Computed values

1. conichalcite (calcium copper arsenate hydroxide): r2SCAN+U average spin moment m_s per Cu site including the moments it induces 1 μB
2. Ag₄ZrSe₄ (I4̄2m, No. 121): r2SCAN+rVV10 theoretical band gap E_g 1.32 eV
3. KNaTlF5 (C2/c): r2SCAN meta-GGA E_above_hull 54 meV/atom, atomization energy per atom 3.56 eV per atom, theoretical density 4.22 g/cm3, formation energy E_f calculated with spin–orbit coupling (SOC) -2.494 eV per atom
4. HfVN (P4/nmm, No. 129): r2SCAN meta-GGA CIE 1976 lightness 70, a* value 2, CIE b* -2, CIELAB chroma C* 3
5. MnPd4Au2 (P1): r2SCAN meta-GGA number of electrons in occupied 3d states per Mn atom 5.4, DOS-weighted average of E − E_F over occupied Mn 3d states -3.16 eV, number of electrons in occupied 4d states per Pd atom 9.4, DOS-weighted average of E − E_F over occupied Pd 4d states -2.35 eV, number of electrons in occupied 5d states per Au atom 9.7, DOS-weighted average of E − E_F over occupied Au 5d states -4.33 eV
6. PdNTe (P2₁/c, No. 14): HSE06 hybrid DFT theoretical band gap E_g 0.00 eV
7. matlockite-type gadolinium oxychloride: r2SCAN meta-GGA in-plane electron effective mass m*_ab 1.9 m_e
8. AgPdPtO₄ (Imma, No. 74): r2SCAN meta-GGA E_above_hull 70 meV/atom, atomization energy per atom 3.90 eV per atom, theoretical density 8.70 g/cm3, formation energy E_f calculated with spin–orbit coupling (SOC) -0.482 eV per atom
9. Sc₂(SO₃)₃ (P6₃/m, No. 176): r2SCAN meta-GGA shear modulus 12.8 GPa, modulus of elasticity in tension 31.0 GPa, transverse contraction ratio 0.21, theoretical density 2.56 g/cm3, bulk modulus B 14.1 GPa, universal anisotropy index (5G_V/G_R + K_V/K_R − 6) 5.6
10. CaBi₆O₄(AsO₄)₄ (P1̄, No. 2): r2SCAN meta-GGA Ca-site V_zz 3.66 ×10²¹ V/m², calcium electric field gradient (EFG) asymmetry parameter 0.60, Ca NQCC (absolute value) 3.61 MHz, highest Ca NQR frequency 0.745 MHz
11. Zr₂Au₂InAl (Pm, No. 6): r2SCAN meta-GGA E_above_hull 16 meV/atom, atomization energy per atom 4.67 eV per atom, theoretical density 9.19 g/cm3, formation energy E_f calculated with spin–orbit coupling (SOC) -0.682 eV per atom
12. RbBiCrCl₆ (C2, No. 5): HSE06 hybrid DFT theoretical E_g^dir 3.20 eV, theoretical energy gap including spin-orbit interaction 2.97 eV
13. C9H9NO3S (P-1): r2SCAN+rVV10 E_above_hull 250 meV/atom, atomization energy per atom 4.89 eV per atom, theoretical density 1.62 g/cm3
14. Ta₃W₂Cr (Cmmm, No. 65): r2SCAN meta-GGA bulk modulus B_0 207 GPa
15. Ti₃Au₄In (P4/mmm, No. 123): r2SCAN meta-GGA ε′(633 nm) -3.4, imaginary part of the relative permittivity at 633 nm 17
16. La₂MgAl (P4/mmm, No. 123): r2SCAN meta-GGA Mg NQCC (absolute value) 2.96 MHz, highest Mg NQR frequency 0.889 MHz, Al-site V_zz -1.44 ×10²¹ V/m², aluminum electric field gradient (EFG) asymmetry parameter 0.00, Al NQCC (absolute value) 5.11 MHz, highest Al NQR frequency 1.53 MHz